[r2SCAN+rVV10] adsorbed Ni cluster of size n = 5 on Mo(110), lowest-energy non-flat-lying structure: shortest Ni-Ni distance within the cluster = 2.28 Å, shortest distance to a surface Mo atom = 2.37 Å, net Bader charge on the cluster = -1.38 e, net Hirshfeld spin moment on the cluster = 1.1 μB, adhesion energy against the free cluster frozen in this shape (positive if bound) = 12.54 eV
[r2SCAN+rVV10] a 3-atom Ni cluster on monolayer h-BN, lowest flat-lying form: shortest Ni-Ni distance within the cluster = 2.21 Å, shortest distance to a surface N atom = 2.02 Å, net Bader charge on the cluster = 0.27 e, net Hirshfeld spin moment on the cluster = 2.2 μB, adhesion energy against the free cluster frozen in this shape (positive if bound) = 1.27 eV
[r2SCAN+rVV10] Ni_4 cluster on 1L-MoS2, lowest-energy non-flat-lying structure: shortest Ni-Ni distance within the cluster = 2.33 Å, shortest distance to a surface S atom = 2.11 Å, net Bader charge on the cluster = 0.97 e, net Hirshfeld spin moment on the cluster = 0.5 μB, adhesion energy against the free cluster frozen in this shape (positive if bound) = 6.75 eV
[r2SCAN+rVV10] 4-atom Ni cluster on the TiN(111) surface terminated with a monolayer of NH substituting for the next N layer, most stable flat-lying geometry (remark: an idealized termination): shortest Ni-Ni distance within the cluster = 2.44 Å, shortest distance to a surface N atom = 1.86 Å, net Bader charge on the cluster = 1.64 e, net Hirshfeld spin moment on the cluster = 1.2 μB, adhesion energy against the free cluster frozen in this shape (positive if bound) = 7.94 eV